Computed values

Crystal  Symmetry  Case  Functional  Calculated VBM–CBM gap [eV]
Sn5Se6(010) surface  C2/m  18.4 Å thin film  TM  0.00